Calculated properties

Task: estimate the r2SCAN+rVV10 result for the reaction Hf* + TaCl5(g) → [1 Ta in Hf's place, with 1 Cl adsorbed]* + HfCl4(g) at a top Hf atom (originally bonded to 6 O) on bare (1̄11) surface of monoclinic HfO₂ (1.31 nm² cell) (remark: not checked against measurements).
Answer: reaction energy for the conversion step -1.26 eV

Q: What does optB88-vdW//rev-vdW-DF2 give for CH₃ on Al/Sc-terminated Al₃Sc(111) with 13.8 preadsorbed Al atoms/nm² (1.16 nm² cell) (remark: the same calculation in rev-vdW-DF2 missed its lab check on clean surfaces)?
A: The E_ads (negative if bound) is -2.05 eV and the change in adsorption energy relative to the clean surface (positive = weaker binding) is 0.10 eV.

Q: What does transition-state theory on HSE06-D3(BJ)//r2SCAN+rVV10 give for MoO2Cl2 adsorbed on a full inhibitor layer of aniline (bound by aniline + OH* → C6H6N* + H2O; 4.3 per nm²) on amorphous InGaZnO4 with 6.9 OH per nm² (1.16 nm² cell, gas at 10 Pa) (remark: not checked against measurements; one patch of a glass that a learned potential made; the slab has a lower form; with estimated vibrations)?
A: The log₁₀ of the equilibrium fractional surface coverage of the undissociated molecule at 400 °C, reactions excluded is -7.9.

Task: estimate the ωB97X-D3(BJ) result for the reactant complex of the gas-phase reaction Mo(MeCp)(CO)(NO) + cyclo[NHSiH2NHSiH2] → MoH(cyclo[NSiH2NHSiH2])(MeCp)(CO)(NO) (singlet; second reactant: a molecular model of a silazane ring of two Si; surface modeled: silicon nitride).
Answer: r(H–N) of the scissile bond 1.00 Å, Mayer bond order of the H–N bond broken in the reaction 0.95, Mo–H distance (bond formed in the reaction) 4.12 Å, MBO of the Mo–H bond that forms in the reaction 0.00, Mo–N distance (bond formed in the reaction) 3.60 Å and MBO of the Mo–N bond that forms in the reaction 0.00

Q: What does PBEsol ΔSCF on r2SCAN geometries give for an N atom (bonded to 6 Ti at 2.10 to 2.20 Å; 2.9 Å from the defect's centre; 4.3 Å into the electrode from the electrode's outer plane) at O on N's site (4.3 Å into the electrode from the electrode's outer plane) in a stack of (010)-oriented monoclinic ZrO₂ between two (001)-oriented TiN electrodes with O added at an areal density of 5.5 nm⁻² (remark: atoms' shifts narrowly missed their lab check; one small model of the interface)?
A: The N 1s core-level shift (CLS) referenced to the same atom in the defect-free cell is -0.04 eV, the initial-state part of the defect-induced N 1s BE shift (same atom, with vs. without the defect) is -0.05 eV and the screening part of the defect-induced N 1s core-level shift (same atom, with vs. without the defect) is 0.01 eV.

Task: estimate the HSE06-D3(BJ)//r2SCAN+rVV10 with a ωB97M-V cluster correction result for the etch step (*Ge)2GeF2 + HF(g) → (*Ge)GeF3 + *GeH (HF breaking the Ge-Ge back bond; once the site has reacted with 1 F2) on (2×1)-reconstructed Ge(100) surface with each dimer atom capped by a single F (1.28 nm² cell) (remark: not checked against measurements).
Answer: E_ads = E(surface + reactant) − E(surface) − E(reactant) -0.49 eV and E(product) − E(separated reactants) -0.02 eV

Q: What does r²SCAN give for the point defect Ge_Hf in HfSiO₄ (I4₁/amd) (charge -2) (remark: such values missed their lab check)?
A: The O 1s binding-energy shift from the defect-free crystal in the initial-state approximation (average of 4 atoms 2.2 Å from the defect center) is -1.20 eV and the O 1s binding-energy shift from the defect-free crystal in the initial-state approximation (average of 4 atoms 2.5 Å from the defect center) is -1.14 eV.

Q: What does scalar-relativistic ωB97M-V give for an isolated pair of neutral S and W atoms (lowest electronic state found, spin-unrestricted) (remark: unlike r2SCAN's)?
A: The number of unpaired electrons (nα − nβ) at r = 1.3 Å is 2, the number of unpaired electrons (nα − nβ) at r = 1.4 Å is 2, the number of unpaired electrons (nα − nβ) at r = 1.5 Å is 2, the number of unpaired electrons (nα − nβ) at r = 1.6 Å is 2, the number of unpaired electrons (nα − nβ) at r = 1.8 Å is 2 and the number of unpaired electrons (nα − nβ) at r = 2 Å is 2.